Calculated properties

θ-Al2O3 (C2/m), Si on Al's site next to Si on Al's site, charge -1, spin 1/2, on the Al site with 4 O at a mean 1.77 Å and the Al site with 6 O at a mean 1.93 Å, about Cs symmetry, nucleus: Al with 6 O at 1.84 to 1.98 Å, 3.23 Å from the atom with the most spin, mean of 2 alike | PBEsol on HSE06 geometries (remark: this charge is never the stable one; the isotropic part lacks core polarization) | ²⁷Al Fermi contact coupling A<sub>iso</sub> 50.2 MHz | ²⁷Al dipolar hyperfine coupling b (A<sub>∥</sub> = a<sub>iso</sub> + 2b) 2.65 MHz